Computed values

Calculations on an In atom (neighbours O at 2.09, 2.16, 2.21, 2.24 and 2.25 Å; H at 1.97 Å; nearest metal In at 3.19 Å; 1.97 Å from the defect) at an O vacancy with one H 3.7 Å away (charge 0; as H on metal; the missing O was bonded to 2 In and 1 Ga; the metals nearest to the vacant site are In at 2.0 Å, Zn at 2.2 Å, Zn at 2.6 Å, Zn at 2.7 Å and Ga at 2.9 Å) in amorphous InGaZnO4 (cooled at 270 K/ps) with r²SCAN (remark: a learned potential made the glass; it may ionize in a larger cell) yield a net s spin on the atom (in its PAW sphere) of 0.001 electrons, a net p spin on the atom (in its PAW sphere) of 0.003 electrons and a net d spin on the atom (in its PAW sphere) of 0.002 electrons.